Simulation summary

Compound; Symmetry; Theory; Result
GaV6P; No. 200; PBE; net spin moment 0.00 μ_B/atom
VMnO4; No. 74; r2SCAN+U; computed smallest direct band-gap energy Eg,dir 0.17 eV
Th5Pb2O12; No. 12; PBEsol; cell volume per atom 16.0 Å3/atom
CuBa2NS; No. 107; r2SCAN+rVV10; E_form -1.10 eV/atom
Sr2CoSbO6; P-1; r2SCAN+rVV10; "maximum local magnetic moment 2.90 μB; magnetic polarization J 0.00 T"
CuRb2Sb; No. 67; HSEsol; cell volume per atom 36.1 Å3/atom
Sn3Pt3ZrTh2; No. 8; r2SCAN; cell volume per atom 24.7 Å3/atom
ZnMg4CaP4; No. 156; r2SCAN, of the electrons alone, at long wavelengths; "index of refraction (n) 2.834; optical birefringence 0.055"